Computed values

r²SCAN gives Y6Sc2Zn intermetallic (No. 136) an electric field gradient (EFG) V_zz at scandium nuclei of 1.33 ×10²¹ V/m², an EFG asymmetry parameter η at the Sc site of 0.18, a Sc quadrupolar coupling magnitude of 7.08 MHz, a highest nuclear quadrupole resonance frequency of scandium of 1.51 MHz, an electric field gradient (EFG) V_zz at zinc nuclei of 0.10 ×10²¹ V/m² and an EFG asymmetry parameter η at the Zn site of 0.56.
r2SCAN+U gives MgCrP2O7 (No. 5) an electric field gradient (EFG) V_zz at magnesium nuclei of 2.03 ×10²¹ V/m², an EFG asymmetry parameter η at the Mg site of 0.22, a Mg quadrupolar coupling magnitude of 9.75 MHz, a highest nuclear quadrupole resonance frequency of magnesium of 2.90 MHz, an electric field gradient (EFG) V_zz at chromium nuclei of -5.16 ×10²¹ V/m² and an EFG asymmetry parameter η at the Cr site of 0.10.
r²SCAN gives Y8P4Se3 (No. 12) a bare plasma frequency ω_pl of 2.99 eV, a v_F,rms of 4.26 ×10⁵ m/s, a figure of merit ρ_0λ of 26.7 ×10⁻¹⁶ Ω m², a minimum unscreened plasma frequency of 2.75 eV, a Drude plasma energy (maximum over directions) of 3.18 eV and a ρ_0λ along the best axis of 23.8 ×10⁻¹⁶ Ω m².
r²SCAN gives the barium iridium gallium boride Ba2Ir2Ga2B (No. 12) a Ga quadrupolar coupling magnitude of 37.7 MHz, a highest nuclear quadrupole resonance frequency of gallium of 21.2 MHz, an electric field gradient (EFG) V_zz at boron nuclei of -2.63 ×10²¹ V/m², an EFG asymmetry parameter η at the B site of 0.06, a B quadrupolar coupling magnitude of 2.58 MHz and a highest nuclear quadrupole resonance frequency of boron of 1.29 MHz.